Computed values

Compound, Symmetry, Functional, Remark, Net magnetic moment [μB/atom]
TbNi2Sn, "Fm-3m, No. 225", DFT-r2SCAN, 4f moments left out, 0.00
ScPdAu3, "Cm, No. 8", DFT-r2SCAN, -, 0.00
Tl2BaS2, "P-3m1, No. 164", DFT-r2SCAN, -, 0.00
LuScS3, "Pmmn, No. 59", DFT-r2SCAN, -, 0.00
Ga2Se3, "C2/m, No. 12", r²SCAN+D4, -, 0.00
La2NiPdI, "Cm, No. 8", DFT-r2SCAN, -, 0.00
Ca2ScS3, P-3m1, DFT-r2SCAN, -, 0.00
PdGeSb, "P2_13, No. 198", DFT-r2SCAN, -, 0.00
Cu3Se2S, "Cmcm, No. 63", r²SCAN+rVV10, -, 0.00
beta-Hg(IO3)2, -, r²SCAN+rVV10, -, 0.00
Mg2ZnP2, "P3m1, No. 156", DFT-r2SCAN, -, 0.00
Tl3I2Br, "Cmmm, No. 65", r²SCAN+rVV10, -, 0.00
RbLiMg2F6, "P4/mmm, No. 123", DFT-r2SCAN, -, 0.00
Mg2PbP2, "Pnma, No. 62", DFT-r2SCAN, -, 0.00
SiOF2, Pnma, r²SCAN+rVV10, -, 0.00
cubic CdO2, "Pa-3, No. 205", DFT-HSE06, -, 0.00
LiScCu2Sb2, P-4m2, DFT-HSE06, -, 0.00
KNbN2, I-42d, DFT-HSE06, -, 0.00
Au2AgIn, "Pmmn, No. 59", DFT-r2SCAN, -, 0.00
Rh2MoO6, "P4_2/mnm, No. 136", r²SCAN+U, -, 0.00
CsBrO3, "R3m, No. 160", DFT-r2SCAN, -, 0.00
LiBe2O2, R-3m, r²SCAN+rVV10, -, 0.00
LaNi2B2C, "I4/mmm, No. 139", DFT-PBEsol, -, 0.00
Cs2KSc3Hf2S10, "C2/m, No. 12", r²SCAN+rVV10, -, 0.00